Relaxed structures from a DFT study of Co(acac)2 adsorbed on Co/Si-terminated CoSi(100) precovered with 2.6 N(CH3)2 per nm²

They can include metastable forms and reference structures, such as a clean host or a free molecule. Learned potentials proposed many of the starting structures, and made any amorphous part.

A slab (C18Co65H38N4O4Si64, net moment 0.5 μB), relaxed in rev-vdW-DF2 with the first 64 atoms held:
193
Lattice="12.4992 0 0 0 12.4992 0 0 0 27.5" pbc="T T F"
Co 0 2.219 6
Co 6.25 2.219 6
Co 3.125 5.344 6
Co 9.374 5.344 6
Co 0 8.469 6
Co 6.25 8.469 6
Co 3.125 11.594 6
Co 9.374 11.594 6
Si 0.983 0 6.055
Si 7.232 0 6.055
Si 4.107 3.125 6.055
Si 10.357 3.125 6.055
Si 0.983 6.25 6.055
Si 7.232 6.25 6.055
Si 4.107 9.374 6.055
Si 10.357 9.374 6.055
Si 4.687 0.58 6.874
Si 10.937 0.58 6.874
Co 2.468 1.562 6.929
Co 8.718 1.562 6.929
Si 1.562 3.704 6.874
Si 7.812 3.704 6.874
Co 5.593 4.687 6.929
Co 11.842 4.687 6.929
Si 4.687 6.829 6.874
Si 10.937 6.829 6.874
Co 2.468 7.812 6.929
Co 8.718 7.812 6.929
Si 1.562 9.954 6.874
Si 7.812 9.954 6.874
Co 5.593 10.937 6.929
Co 11.842 10.937 6.929
Co 4.687 2.468 8.21
Co 10.937 2.468 8.21
Co 1.562 5.593 8.21
Co 7.812 5.593 8.21
Co 4.687 8.718 8.21
Co 10.937 8.718 8.21
Co 1.562 11.842 8.21
Co 7.812 11.842 8.21
Si 0.58 1.562 8.264
Si 6.829 1.562 8.264
Si 3.704 4.687 8.264
Si 9.954 4.687 8.264
Si 0.58 7.812 8.264
Si 6.829 7.812 8.264
Si 3.704 10.937 8.264
Si 9.954 10.937 8.264
Co 5.344 0 9.138
Co 11.594 0 9.138
Si 3.125 0.983 9.084
Si 9.374 0.983 9.084
Co 2.219 3.125 9.138
Co 8.469 3.125 9.138
Si 0 4.107 9.084
Si 6.25 4.107 9.084
Co 5.344 6.25 9.138
Co 11.594 6.25 9.138
Si 3.125 7.232 9.084
Si 9.374 7.232 9.084
Co 2.219 9.374 9.138
Co 8.469 9.374 9.138
Si 0 10.357 9.084
Si 6.25 10.357 9.084
Co 0.012 2.228 10.415
Co 6.259 2.214 10.425
Co 3.137 5.351 10.418
Co 9.394 5.352 10.427
Co 0.007 8.456 10.419
Co 6.28 8.475 10.413
Co 3.141 11.587 10.414
Co 9.39 11.597 10.427
Si 0.987 0 10.489
Si 4.108 3.117 10.472
Si 10.352 3.127 10.499
Si 7.237 6.244 10.505
Si 0.987 6.256 10.489
Si 4.117 9.362 10.477
Si 10.347 9.363 10.492
Si 7.239 12.498 10.478
Si 4.673 0.552 11.334
Si 10.959 0.569 11.283
Co 2.465 1.544 11.295
Si 1.555 3.706 11.295
Si 7.828 3.669 11.315
Co 5.614 4.65 11.327
Co 11.848 4.672 11.337
Si 4.726 6.812 11.3
Si 10.944 6.798 11.323
Si 1.574 9.941 11.302
Si 7.829 9.943 11.338
Co 5.608 10.93 11.311
Co 11.863 10.9 11.287
Co 8.732 1.53 11.36
Co 2.494 7.791 11.35
Co 8.708 7.795 11.39
Co 4.693 2.469 12.573
Co 10.976 2.464 12.592
Co 7.84 5.542 12.599
Co 1.611 5.644 12.609
Co 4.74 8.722 12.577
Co 10.946 8.699 12.589
Co 1.633 11.886 12.604
Co 7.835 11.875 12.597
Si 3.716 4.702 12.721
Si 3.72 10.879 12.742
Si 6.784 1.523 12.76
Si 0.558 7.79 12.761
Si 9.973 10.923 12.82
Si 0.617 1.567 12.889
Si 9.957 4.64 12.885
Si 6.853 7.797 12.855
Co 2.217 3.119 13.392
Si 0.095 10.305 13.419
Co 11.623 12.427 13.363
Si 9.514 0.861 13.526
Si 3.151 0.996 13.55
Co 8.411 3.051 13.516
Si 0.109 4.075 13.479
Co 5.36 6.191 13.455
Co 11.565 6.159 13.516
Co 2.166 9.341 13.49
Si 6.324 10.323 13.469
Co 5.292 12.375 13.544
Si 6.268 4 13.581
Si 9.46 7.104 13.559
Si 3.282 7.172 13.552
Co 8.479 9.345 13.584
N 4.006 0.378 15.087
N 8.934 1.688 15.058
N 5.632 4.865 15.106
N 2.679 8.048 15.053
H 3.607 4.191 15.242
H 0.877 6.955 15.248
H 7.131 0.603 15.306
H 10.854 2.557 15.321
O 8.939 7.191 15.26
H 2.876 11.089 15.274
H 5.055 2.175 15.426
C 8.31 8.474 15.391
H 4.485 9.097 15.409
H 7.642 5.364 15.58
C 9.191 9.594 15.565
H 6.298 7.769 15.715
H 11.11 11.542 15.749
C 7.896 1.109 15.914
C 9.974 2.283 15.918
C 4.402 4.629 15.87
C 1.626 7.451 15.872
H 8.725 10.527 15.898
C 3.348 11.853 15.907
C 4.528 1.404 15.998
C 3.703 8.571 15.966
C 10.569 9.46 15.961
C 6.714 5.081 16.079
O 11.217 8.366 16.063
Co 10.506 6.633 16.216
C 7.053 8.399 16.206
H 4.032 5.585 16.277
H 6.636 9.408 16.346
H 9.578 3.192 16.388
H 7.419 1.901 16.515
H 2.061 6.694 16.546
H 1.12 8.219 16.476
C 11.263 10.702 16.455
H 2.561 12.315 16.534
H 8.338 0.366 16.608
H 3.698 1.867 16.564
H 4.16 7.749 16.55
H 12.339 10.524 16.58
H 4.093 11.377 16.566
H 5.222 0.941 16.718
H 10.281 1.57 16.707
H 4.595 3.952 16.721
H 6.881 4.151 16.655
H 3.228 9.263 16.679
H 6.442 5.872 16.794
H 1.498 4.132 16.931
O 12.071 5.959 16.895
O 9.432 5.492 17.191
H 7.284 7.971 17.198
H 10.832 11.004 17.427
C 12.204 4.984 17.722
C 1.109 4.472 17.906
C 9.81 4.745 18.179
H 1.773 5.274 18.263
C 11.139 4.413 18.435
H 8.138 3.425 18.465
H 1.143 3.636 18.616
C 8.7 4.188 19.028
H 11.36 3.681 19.211
H 7.989 4.987 19.285
H 9.084 3.73 19.948

A slab (C18Co65H38N4O4Si64, net moment 1.5 μB), relaxed in rev-vdW-DF2 with the first 64 atoms held:
193
Lattice="12.4992 0 0 0 12.4992 0 0 0 27.5" pbc="T T F"
Co 0 2.219 6
Co 6.25 2.219 6
Co 3.125 5.344 6
Co 9.374 5.344 6
Co 0 8.469 6
Co 6.25 8.469 6
Co 3.125 11.594 6
Co 9.374 11.594 6
Si 0.983 0 6.055
Si 7.232 0 6.055
Si 4.107 3.125 6.055
Si 10.357 3.125 6.055
Si 0.983 6.25 6.055
Si 7.232 6.25 6.055
Si 4.107 9.374 6.055
Si 10.357 9.374 6.055
Si 4.687 0.58 6.874
Si 10.937 0.58 6.874
Co 2.468 1.562 6.929
Co 8.718 1.562 6.929
Si 1.562 3.704 6.874
Si 7.812 3.704 6.874
Co 5.593 4.687 6.929
Co 11.842 4.687 6.929
Si 4.687 6.829 6.874
Si 10.937 6.829 6.874
Co 2.468 7.812 6.929
Co 8.718 7.812 6.929
Si 1.562 9.954 6.874
Si 7.812 9.954 6.874
Co 5.593 10.937 6.929
Co 11.842 10.937 6.929
Co 4.687 2.468 8.21
Co 10.937 2.468 8.21
Co 1.562 5.593 8.21
Co 7.812 5.593 8.21
Co 4.687 8.718 8.21
Co 10.937 8.718 8.21
Co 1.562 11.842 8.21
Co 7.812 11.842 8.21
Si 0.58 1.562 8.264
Si 6.829 1.562 8.264
Si 3.704 4.687 8.264
Si 9.954 4.687 8.264
Si 0.58 7.812 8.264
Si 6.829 7.812 8.264
Si 3.704 10.937 8.264
Si 9.954 10.937 8.264
Co 5.344 0 9.138
Co 11.594 0 9.138
Si 3.125 0.983 9.084
Si 9.374 0.983 9.084
Co 2.219 3.125 9.138
Co 8.469 3.125 9.138
Si 0 4.107 9.084
Si 6.25 4.107 9.084
Co 5.344 6.25 9.138
Co 11.594 6.25 9.138
Si 3.125 7.232 9.084
Si 9.374 7.232 9.084
Co 2.219 9.374 9.138
Co 8.469 9.374 9.138
Si 0 10.357 9.084
Si 6.25 10.357 9.084
Co 0.012 2.224 10.415
Co 6.257 2.213 10.425
Co 3.138 5.351 10.421
Co 9.396 5.354 10.421
Co 0.008 8.457 10.42
Co 6.277 8.476 10.416
Co 3.141 11.586 10.415
Co 9.391 11.597 10.43
Si 7.24 -0.001 10.482
Si 4.109 3.118 10.475
Si 10.351 3.122 10.494
Si 7.235 6.245 10.5
Si 0.989 6.256 10.488
Si 4.115 9.362 10.479
Si 10.348 9.368 10.495
Si 0.987 12.497 10.49
Si 4.674 0.554 11.335
Si 10.958 0.565 11.29
Co 2.468 1.542 11.296
Si 1.56 3.706 11.288
Si 7.824 3.666 11.311
Co 5.611 4.65 11.328
Co 11.849 4.668 11.314
Si 4.725 6.811 11.307
Si 10.952 6.804 11.307
Si 1.573 9.939 11.308
Si 7.828 9.95 11.34
Co 5.608 10.933 11.312
Co 11.864 10.903 11.293
Co 8.735 1.529 11.36
Co 2.492 7.79 11.354
Co 8.709 7.798 11.387
Co 4.695 2.472 12.578
Co 10.979 2.465 12.592
Co 7.839 5.54 12.582
Co 1.605 5.64 12.61
Co 4.728 8.725 12.583
Co 10.95 8.703 12.592
Co 1.632 11.88 12.608
Co 7.838 11.885 12.606
Si 3.72 4.704 12.739
Si 3.719 10.877 12.745
Si 6.785 1.528 12.764
Si 0.56 7.792 12.764
Si 6.843 7.809 12.839
Si 9.975 10.93 12.841
Si 0.619 1.559 12.882
Si 9.956 4.633 12.867
Co 2.216 3.116 13.386
Si 0.107 4.059 13.443
Si 0.089 10.309 13.436
Co 11.623 12.432 13.38
Si 9.52 0.883 13.549
Si 3.152 0.994 13.55
Co 8.412 3.052 13.506
Co 5.371 6.187 13.457
Co 11.564 6.154 13.49
Si 9.466 7.099 13.507
Co 2.162 9.334 13.503
Si 6.319 10.326 13.47
Co 5.291 12.378 13.545
Si 6.28 4.006 13.59
Si 3.28 7.165 13.567
Co 8.466 9.36 13.581
N 4.003 0.379 15.089
N 8.926 1.725 15.079
N 5.699 4.848 15.144
N 2.661 8.028 15.074
H 0.848 6.961 15.25
O 8.927 7.149 15.171
H 7.145 0.602 15.319
H 10.788 2.706 15.346
H 3.659 4.226 15.276
H 2.876 11.089 15.276
H 5.048 2.179 15.425
C 8.282 8.414 15.354
H 4.467 9.074 15.43
H 7.727 5.301 15.622
H 6.282 7.642 15.646
C 9.116 9.56 15.589
H 11.083 11.52 15.716
C 7.902 1.117 15.931
C 9.943 2.347 15.947
C 4.464 4.636 15.908
Co 10.688 6.507 15.865
C 1.594 7.445 15.888
H 8.587 10.462 15.914
C 3.35 11.852 15.91
C 4.524 1.407 15.998
C 3.68 8.559 15.99
C 6.794 5.018 16.118
C 10.469 9.489 16.079
C 7.018 8.285 16.151
O 11.154 8.435 16.214
O 12.131 5.384 16.31
H 4.12 5.596 16.328
H 6.574 9.28 16.305
H 1.003 3.151 16.381
H 7.412 1.892 16.543
H 9.499 3.204 16.48
H 1.095 8.223 16.484
C 11.084 10.782 16.549
H 2.564 12.311 16.54
H 8.36 0.375 16.615
H 3.694 1.869 16.566
H 2.006 6.675 16.567
H 4.129 7.745 16.588
H 4.098 11.375 16.564
H 5.22 0.947 16.718
H 10.315 1.622 16.697
H 6.946 4.071 16.672
H 3.202 9.264 16.689
H 4.64 3.943 16.751
H 6.539 5.795 16.854
H 12.116 10.621 16.886
H 7.261 7.851 17.137
C 0.944 3.716 17.328
C 12.211 4.585 17.316
H 1.845 4.349 17.372
O 9.662 5.998 17.448
H 10.488 11.218 17.367
H 0.952 3.018 18.174
C 11.267 4.49 18.348
C 10.057 5.206 18.373
H 11.476 3.806 19.169
H 8.145 4.64 19.157
C 9.104 5.035 19.53
H 8.893 6.017 19.98
H 9.496 4.36 20.3

A slab (C18Co65H38N4O4Si64), relaxed in rev-vdW-DF2 with the first 64 atoms held:
193
Lattice="12.4992 0 0 0 12.4992 0 0 0 27.5" pbc="T T F"
Co 0 2.219 6
Co 6.25 2.219 6
Co 3.125 5.344 6
Co 9.374 5.344 6
Co 0 8.469 6
Co 6.25 8.469 6
Co 3.125 11.594 6
Co 9.374 11.594 6
Si 0.983 0 6.055
Si 7.232 0 6.055
Si 4.107 3.125 6.055
Si 10.357 3.125 6.055
Si 0.983 6.25 6.055
Si 7.232 6.25 6.055
Si 4.107 9.374 6.055
Si 10.357 9.374 6.055
Si 4.687 0.58 6.874
Si 10.937 0.58 6.874
Co 2.468 1.562 6.929
Co 8.718 1.562 6.929
Si 1.562 3.704 6.874
Si 7.812 3.704 6.874
Co 5.593 4.687 6.929
Co 11.842 4.687 6.929
Si 4.687 6.829 6.874
Si 10.937 6.829 6.874
Co 2.468 7.812 6.929
Co 8.718 7.812 6.929
Si 1.562 9.954 6.874
Si 7.812 9.954 6.874
Co 5.593 10.937 6.929
Co 11.842 10.937 6.929
Co 4.687 2.468 8.21
Co 10.937 2.468 8.21
Co 1.562 5.593 8.21
Co 7.812 5.593 8.21
Co 4.687 8.718 8.21
Co 10.937 8.718 8.21
Co 1.562 11.842 8.21
Co 7.812 11.842 8.21
Si 0.58 1.562 8.264
Si 6.829 1.562 8.264
Si 3.704 4.687 8.264
Si 9.954 4.687 8.264
Si 0.58 7.812 8.264
Si 6.829 7.812 8.264
Si 3.704 10.937 8.264
Si 9.954 10.937 8.264
Co 5.344 0 9.138
Co 11.594 0 9.138
Si 3.125 0.983 9.084
Si 9.374 0.983 9.084
Co 2.219 3.125 9.138
Co 8.469 3.125 9.138
Si 0 4.107 9.084
Si 6.25 4.107 9.084
Co 5.344 6.25 9.138
Co 11.594 6.25 9.138
Si 3.125 7.232 9.084
Si 9.374 7.232 9.084
Co 2.219 9.374 9.138
Co 8.469 9.374 9.138
Si 0 10.357 9.084
Si 6.25 10.357 9.084
Co 0.015 2.216 10.438
Co 6.263 2.217 10.408
Co 3.133 5.343 10.416
Co 9.396 5.341 10.426
Co 0.022 8.475 10.431
Co 6.256 8.46 10.414
Co 3.13 11.591 10.427
Co 9.393 11.596 10.427
Si 4.107 3.107 10.489
Si 10.367 3.133 10.485
Si 7.231 6.235 10.475
Si 0.992 6.255 10.506
Si 4.096 9.366 10.481
Si 10.37 9.38 10.479
Si 0.99 12.489 10.5
Si 7.234 12.494 10.473
Si 4.68 0.558 11.3
Si 10.956 0.561 11.341
Co 8.74 1.544 11.301
Si 1.578 3.711 11.307
Si 7.822 3.674 11.323
Co 5.616 4.647 11.298
Co 11.856 4.71 11.334
Si 4.689 6.797 11.307
Si 10.953 6.817 11.325
Co 8.716 7.795 11.275
Si 7.8 9.946 11.284
Co 5.593 10.906 11.286
Co 2.492 1.535 11.361
Co 2.464 7.796 11.351
Si 1.587 9.929 11.354
Co 11.858 10.923 11.364
Co 4.745 2.471 12.606
Co 10.957 2.498 12.615
Co 7.848 5.586 12.584
Co 4.712 8.706 12.567
Co 10.957 8.71 12.584
Co 1.588 11.847 12.624
Co 7.844 11.854 12.588
Si 6.848 1.525 12.744
Si 3.725 4.651 12.747
Co 1.639 5.647 12.664
Si 0.565 1.518 12.765
Si 9.973 4.646 12.831
Si 6.842 7.774 12.804
Si 9.962 10.914 12.794
Si 0.561 7.762 12.86
Si 3.706 10.88 12.861
Si 0.1 4.059 13.426
Co 5.401 6.107 13.42
Si 9.383 7.216 13.391
Co 8.427 9.331 13.394
Si 6.304 10.315 13.426
Co 5.32 12.442 13.392
Si 9.423 0.927 13.453
Co 8.48 3.002 13.495
Co 2.189 3.11 13.467
Si 0.078 10.268 13.541
Si 3.197 0.917 13.588
Si 6.337 4.014 13.583
Si 3.306 7.147 13.619
Co 2.243 9.217 13.565
Co 11.537 12.418 13.563
Co 11.518 6.131 13.697
N 2.629 1.885 15.091
N 7.32 3.447 15.102
N 4.417 6.601 15.107
H 8.029 5.415 15.344
H 5.327 8.497 15.347
H 0.627 1.224 15.363
H 6.456 1.521 15.367
H 4.553 2.685 15.384
H 3.365 4.805 15.409
N 11.287 6.009 15.522
H 4.041 11.772 15.609
C 2.29 9.218 15.702
Co 11.983 10.65 15.741
H 10.188 7.787 15.827
C 1.445 1.67 15.931
H 11.088 3.938 15.855
C 4.091 5.441 15.936
H 1.538 6.376 15.942
C 5.205 7.553 15.898
H 3.238 8.74 15.929
H 7.841 9.107 15.872
O 10.233 9.988 15.921
O 11.43 12.439 15.851
C 3.721 2.303 15.978
C 6.965 2.303 15.952
C 7.857 4.517 15.952
C 2.278 10.609 16.043
H 0.223 4.566 16.104
H 4.996 4.847 16.138
H 6.21 7.141 16.099
O 1.214 11.301 16.104
H 10.175 2.341 16.166
C 11.653 4.804 16.241
C 1.155 8.466 16.165
O 12.477 8.932 16.217
H 1.117 2.646 16.328
C 10.421 6.846 16.333
H 7.876 1.864 16.38
H 8.811 4.201 16.405
C 9.251 10.611 16.454
C 3.562 11.258 16.471
C 10.393 0.284 16.568
H 4.072 1.458 16.596
H 9.481 6.327 16.607
H 3.363 3.089 16.662
C 1.376 7.109 16.75
C 8.03 9.779 16.729
H 1.668 1.001 16.776
H 6.307 2.625 16.78
H 7.15 4.758 16.771
H 4.279 10.515 16.845
C 9.308 11.959 16.845
H 3.663 5.746 16.907
H 4.721 7.751 16.876
H 7.139 10.399 16.901
C 10.417 1.701 17.033
H 3.36 12.007 17.248
H 11.453 4.886 17.327
H 0.505 6.8 17.333
H 10.918 7.115 17.286
H 11.426 1.973 17.373
H 2.265 7.122 17.395
H 8.471 12.372 17.406
H 8.209 9.144 17.614
H 9.689 1.89 17.832

A slab (C18Co65H38N4O4Si64, net moment 1.5 μB), relaxed in rev-vdW-DF2 with the first 64 atoms held:
193
Lattice="12.4992 0 0 0 12.4992 0 0 0 27.5" pbc="T T F"
Co 0 2.219 6
Co 6.25 2.219 6
Co 3.125 5.344 6
Co 9.374 5.344 6
Co 0 8.469 6
Co 6.25 8.469 6
Co 3.125 11.594 6
Co 9.374 11.594 6
Si 0.983 0 6.055
Si 7.232 0 6.055
Si 4.107 3.125 6.055
Si 10.357 3.125 6.055
Si 0.983 6.25 6.055
Si 7.232 6.25 6.055
Si 4.107 9.374 6.055
Si 10.357 9.374 6.055
Si 4.687 0.58 6.874
Si 10.937 0.58 6.874
Co 2.468 1.562 6.929
Co 8.718 1.562 6.929
Si 1.562 3.704 6.874
Si 7.812 3.704 6.874
Co 5.593 4.687 6.929
Co 11.842 4.687 6.929
Si 4.687 6.829 6.874
Si 10.937 6.829 6.874
Co 2.468 7.812 6.929
Co 8.718 7.812 6.929
Si 1.562 9.954 6.874
Si 7.812 9.954 6.874
Co 5.593 10.937 6.929
Co 11.842 10.937 6.929
Co 4.687 2.468 8.21
Co 10.937 2.468 8.21
Co 1.562 5.593 8.21
Co 7.812 5.593 8.21
Co 4.687 8.718 8.21
Co 10.937 8.718 8.21
Co 1.562 11.842 8.21
Co 7.812 11.842 8.21
Si 0.58 1.562 8.264
Si 6.829 1.562 8.264
Si 3.704 4.687 8.264
Si 9.954 4.687 8.264
Si 0.58 7.812 8.264
Si 6.829 7.812 8.264
Si 3.704 10.937 8.264
Si 9.954 10.937 8.264
Co 5.344 0 9.138
Co 11.594 0 9.138
Si 3.125 0.983 9.084
Si 9.374 0.983 9.084
Co 2.219 3.125 9.138
Co 8.469 3.125 9.138
Si 0 4.107 9.084
Si 6.25 4.107 9.084
Co 5.344 6.25 9.138
Co 11.594 6.25 9.138
Si 3.125 7.232 9.084
Si 9.374 7.232 9.084
Co 2.219 9.374 9.138
Co 8.469 9.374 9.138
Si 0 10.357 9.084
Si 6.25 10.357 9.084
Co 0.009 2.219 10.433
Co 6.273 2.234 10.421
Co 3.148 5.342 10.417
Co 9.383 5.326 10.422
Co 0.022 8.466 10.416
Co 6.267 8.471 10.423
Co 3.132 11.595 10.419
Co 9.388 11.604 10.415
Si 7.228 0.009 10.491
Si 4.106 3.122 10.502
Si 10.366 3.12 10.498
Si 0.984 6.235 10.484
Si 7.226 6.239 10.493
Si 4.117 9.374 10.479
Si 10.367 9.372 10.47
Si 0.979 12.495 10.491
Si 4.702 0.55 11.309
Si 10.95 0.574 11.34
Co 2.48 1.524 11.346
Co 8.731 1.545 11.329
Si 1.587 3.681 11.314
Si 7.832 3.676 11.315
Si 4.711 6.823 11.328
Si 10.945 6.807 11.299
Co 2.487 7.78 11.287
Co 8.729 7.781 11.284
Si 1.57 9.939 11.282
Si 7.821 9.942 11.281
Co 5.614 10.912 11.345
Co 11.86 10.913 11.338
Co 5.586 4.674 11.388
Co 11.862 4.667 11.366
Co 4.715 2.422 12.581
Co 10.969 2.522 12.636
Co 1.603 5.609 12.585
Co 7.825 5.58 12.595
Co 10.976 8.719 12.559
Co 4.736 8.762 12.588
Co 1.572 11.842 12.603
Co 7.838 11.851 12.587
Si 3.687 10.939 12.743
Si 9.955 10.943 12.721
Si 0.564 1.54 12.758
Si 3.716 4.679 12.831
Si 9.934 4.663 12.777
Si 0.592 7.789 12.826
Si 6.859 7.808 12.844
Si 6.837 1.52 12.875
Si 3.21 7.213 13.419
Si 9.438 7.197 13.434
Co 2.225 9.31 13.37
Co 8.49 9.327 13.367
Si 9.472 0.934 13.489
Co 8.438 3.039 13.514
Co 2.234 3.072 13.461
Si 6.34 3.981 13.511
Co 11.523 6.243 13.508
Si 0.092 10.233 13.519
Co 5.292 12.438 13.501
Co 11.553 12.426 13.521
Si 3.159 0.889 13.597
Si 0.153 4.064 13.598
Co 5.337 6.244 13.579
Si 6.383 10.271 13.564
N 2.592 1.754 15.141
N 12.044 5.011 15.073
N 11.967 10.825 15.135
N 5.741 11.11 15.087
O 5.769 4.04 15.17
H 9.962 10.094 15.165
H 0.538 1.186 15.312
H 10.253 3.93 15.326
H 1.372 6.047 15.323
H 3.917 10.036 15.269
C 5.128 5.309 15.351
H 7.618 12.047 15.407
H 4.635 2.153 15.593
H 3.118 4.549 15.643
C 5.964 6.452 15.588
H 1.446 11.404 15.625
H 7.891 8.426 15.762
C 10.838 10.19 15.829
C 1.365 1.579 15.925
Co 7.492 3.414 15.872
C 10.983 4.48 15.926
C 0.531 5.69 15.925
H 5.433 7.357 15.904
C 4.668 10.532 15.904
C 6.747 11.71 15.985
C 3.698 1.915 16.102
C 3.86 5.19 16.144
C 7.309 6.382 16.101
C 0.563 10.97 16.111
H 11.109 9.172 16.172
H 1.054 2.554 16.341
O 7.988 5.328 16.253
H 3.424 6.189 16.291
O 9.002 2.443 16.365
H 0.052 6.555 16.418
H 6.313 0.08 16.505
H 10.781 0.643 16.525
H 10.463 5.294 16.453
H 0.84 9.978 16.52
H 4.17 11.322 16.493
C 7.915 7.677 16.581
H 5.079 9.782 16.607
H 3.823 0.978 16.679
H 11.41 3.782 16.67
H 0.903 5.004 16.712
H 10.548 10.796 16.703
H 7.079 10.975 16.745
H 1.541 0.89 16.77
H 3.474 2.717 16.82
H 8.951 7.521 16.905
H 0.247 11.611 16.95
H 4.097 4.763 17.135
C 9.139 1.698 17.404
O 6.471 2.86 17.423
H 7.323 8.087 17.416
C 10.485 1.03 17.513
H 11.243 1.774 17.809
H 10.485 0.222 18.256
C 8.166 1.507 18.396
C 6.894 2.097 18.363
H 5.01 1.341 19.05
H 8.415 0.86 19.237
C 5.904 1.829 19.469
H 5.574 2.783 19.906
H 6.323 1.193 20.258

A slab (C18Co65H38N4O4Si64, net moment 0.9 μB), relaxed in rev-vdW-DF2 with the first 64 atoms held:
193
Lattice="12.4992 0 0 0 12.4992 0 0 0 27.5" pbc="T T F"
Co 0 2.219 6
Co 6.25 2.219 6
Co 3.125 5.344 6
Co 9.374 5.344 6
Co 0 8.469 6
Co 6.25 8.469 6
Co 3.125 11.594 6
Co 9.374 11.594 6
Si 0.983 0 6.055
Si 7.232 0 6.055
Si 4.107 3.125 6.055
Si 10.357 3.125 6.055
Si 0.983 6.25 6.055
Si 7.232 6.25 6.055
Si 4.107 9.374 6.055
Si 10.357 9.374 6.055
Si 4.687 0.58 6.874
Si 10.937 0.58 6.874
Co 2.468 1.562 6.929
Co 8.718 1.562 6.929
Si 1.562 3.704 6.874
Si 7.812 3.704 6.874
Co 5.593 4.687 6.929
Co 11.842 4.687 6.929
Si 4.687 6.829 6.874
Si 10.937 6.829 6.874
Co 2.468 7.812 6.929
Co 8.718 7.812 6.929
Si 1.562 9.954 6.874
Si 7.812 9.954 6.874
Co 5.593 10.937 6.929
Co 11.842 10.937 6.929
Co 4.687 2.468 8.21
Co 10.937 2.468 8.21
Co 1.562 5.593 8.21
Co 7.812 5.593 8.21
Co 4.687 8.718 8.21
Co 10.937 8.718 8.21
Co 1.562 11.842 8.21
Co 7.812 11.842 8.21
Si 0.58 1.562 8.264
Si 6.829 1.562 8.264
Si 3.704 4.687 8.264
Si 9.954 4.687 8.264
Si 0.58 7.812 8.264
Si 6.829 7.812 8.264
Si 3.704 10.937 8.264
Si 9.954 10.937 8.264
Co 5.344 0 9.138
Co 11.594 0 9.138
Si 3.125 0.983 9.084
Si 9.374 0.983 9.084
Co 2.219 3.125 9.138
Co 8.469 3.125 9.138
Si 0 4.107 9.084
Si 6.25 4.107 9.084
Co 5.344 6.25 9.138
Co 11.594 6.25 9.138
Si 3.125 7.232 9.084
Si 9.374 7.232 9.084
Co 2.219 9.374 9.138
Co 8.469 9.374 9.138
Si 0 10.357 9.084
Si 6.25 10.357 9.084
Co 0.016 2.216 10.416
Co 6.256 2.216 10.424
Co 3.13 5.342 10.425
Co 9.39 5.343 10.417
Co 0.006 8.468 10.427
Co 6.264 8.466 10.418
Co 3.139 11.589 10.418
Co 9.381 11.59 10.426
Si 4.11 3.12 10.488
Si 10.357 3.118 10.487
Si 0.986 6.247 10.491
Si 7.231 6.243 10.489
Si 4.106 9.366 10.492
Si 10.361 9.37 10.492
Si 0.982 12.489 10.492
Si 7.236 12.493 10.49
Si 4.679 0.569 11.303
Si 10.961 0.557 11.305
Co 2.48 1.534 11.309
Co 8.743 1.529 11.343
Si 1.555 3.696 11.302
Si 7.835 3.684 11.303
Co 5.617 4.654 11.342
Co 11.855 4.661 11.308
Si 4.708 6.808 11.307
Si 10.93 6.823 11.304
Co 2.492 7.782 11.348
Co 8.731 7.786 11.311
Si 1.584 9.93 11.313
Si 7.805 9.945 11.306
Co 5.605 10.908 11.311
Co 11.868 10.904 11.347
Co 4.726 2.508 12.616
Co 10.971 2.464 12.584
Co 1.602 5.636 12.621
Co 7.843 5.587 12.588
Co 4.718 8.709 12.594
Co 10.979 8.762 12.627
Co 1.594 11.832 12.595
Co 7.853 11.883 12.62
Si 6.823 1.556 12.732
Si 3.696 4.682 12.73
Si 0.575 7.809 12.741
Si 9.949 10.93 12.74
Si 0.591 1.522 12.834
Si 9.965 4.65 12.833
Si 6.838 7.772 12.835
Si 3.715 10.894 12.84
Co 2.196 3.073 13.402
Co 11.57 6.199 13.405
Co 8.443 9.322 13.41
Co 5.319 12.447 13.407
Si 3.213 0.941 13.459
Co 8.443 3.075 13.469
Si 0.089 4.067 13.457
Co 5.313 6.194 13.476
Si 9.465 7.191 13.461
Co 2.19 9.32 13.495
Si 6.337 10.317 13.465
Co 11.569 12.446 13.476
Si 9.496 0.92 13.594
Si 6.364 4.033 13.593
Si 3.239 7.166 13.614
Si 0.112 10.298 13.625
N 8.848 1.813 15.08
N 5.704 4.913 15.08
N 2.593 8.04 15.111
N 11.952 11.197 15.111
H 6.953 0.859 15.268
H 3.836 3.916 15.277
H 0.708 7.068 15.295
H 10.075 10.206 15.312
H 10.751 2.694 15.405
H 7.624 5.761 15.396
H 4.505 8.912 15.45
H 1.368 12.051 15.434
C 7.755 1.275 15.898
C 4.603 4.4 15.903
C 1.482 7.533 15.926
C 10.836 10.704 15.933
C 9.869 2.383 15.979
C 6.72 5.51 15.966
C 3.615 8.607 16.015
C 0.472 11.777 16.005
H 6.323 6.433 16.419
H 0.07 0.183 16.492
H 8.126 0.465 16.548
H 7.329 2.076 16.527
H 9.454 3.263 16.501
H 4.132 5.229 16.461
H 1.026 8.363 16.494
H 3.206 9.488 16.533
H 10.358 11.541 16.47
H 4.979 3.65 16.627
H 1.844 6.771 16.644
H 10.178 1.635 16.735
H 11.197 9.978 16.681
H 3.821 11.998 16.654
H 6.991 4.801 16.771
H 10.68 7.426 16.845
H 3.917 7.869 16.782
H 0.751 11.05 16.792
C 3.866 12.092 17.753
C 10.572 7.354 17.942
H 3.604 0.625 18.021
O 5.544 10.474 18.14
H 10.823 6.329 18.245
O 8.874 8.973 18.233
H 3.124 11.4 18.175
C 5.248 11.725 18.22
C 9.164 7.721 18.324
H 11.285 8.059 18.392
Co 7.202 9.723 18.417
C 6.131 0.211 18.683
C 8.254 6.734 18.729
O 6.329 8.13 18.702
H 5.759 1.228 18.802
H 5.088 5.844 18.762
O 8.055 11.315 18.768
H 9.319 1.055 18.948
H 8.619 5.717 18.868
C 6.895 6.991 18.927
C 7.476 12.453 18.96
C 5.966 5.914 19.42
C 8.372 1.032 19.507
H 7.897 2.021 19.466
H 6.462 4.937 19.474
H 5.599 6.183 20.422
H 8.62 0.803 20.555
